Computed values

When CsTiO6Br in P312, trigonal is calculated with DFT (r2SCAN) (remark: without LO-TO splitting), the top optical phonon is 684 cm⁻¹.